Simulation summary

crystal & symmetry & system & theory & result \\
\hline
VTcSi4 & P6422 & - & DFT-r2SCAN & modulus of elasticity in shear 164 GPa; Young's modulus E 392 GPa \\
ThBe13 & No. 226 & - & DFT-r2SCAN & modulus of elasticity in shear 127 GPa; Young's modulus E 281 GPa \\
Li2BeO2 & Ibam & - & G₀W₀@r²SCAN & lowest direct QP gap from one-shot GW starting from r2SCAN 9.14 eV; G₀W₀/r²SCAN gap difference Eg(direct) − Eg(fundamental) 0.00 eV \\
AgScTe2 & No. 156 & - & DFT-HSE06 & calculated bandgap energy 1.23 eV \\
Pt5Si4(0001) surface & No. 164 & - & DFT-r2SCAN & surface energy per unit area 0.47 J m⁻² \\
ZnNi12O6(OH)10F4 & No. 8 & - & r²SCAN+U & fraction of the Wulff shape covered by the predominant {hkl} family 34 % \\
KYZnTe3 & No. 63 & - & r²SCAN+rVV10 & net magnetic moment μ 0.00 μ_B/atom \\
BaSr2Sc6Zr6Sb6S3 & No. 59 & - & DFT-r2SCAN & ρ 5.53 g/cm3; energy relative to competing phases 34 meV atom⁻¹; E_coh per atom 4.88 eV per atom; total DOS at the Fermi energy 0.72 per eV per atom \\
CsLiZn12Al2 & No. 38 & - & r²SCAN+rVV10 & K0 51 GPa \\
Ac5Ge3(10-12) surface & No. 193 & - & r²SCAN+rVV10 & workfunction 2.93 eV \\
Zr4Mn3Fe2Ni2Ru & No. 38 & - & DFT-r2SCAN & average energy of a set of vacancies 2.36 eV \\
Pd13Tl3 & No. 38 & - & DFT-r2SCAN & V/N 16.2 Å³/atom \\
Al8Mo11ReN24 & No. 25 & - & DFT-r2SCAN & ρ 7.01 g/cm3; energy relative to competing phases 17 meV atom⁻¹; E_coh per atom 5.77 eV per atom; total DOS at the Fermi energy 0.11 per eV per atom \\
Sc2ZrTi2N5 & No. 166 & - & DFT-r2SCAN & formation energy from the elements -2.03 eV per atom \\
SrMg2AlN3 & No. 61 & - & DFT-r2SCAN & calculated bandgap energy 2.44 eV \\
MnAl2B & Pmmn & (001) surface & DFT-r2SCAN & surface energy per unit area 1.20 J m⁻² \\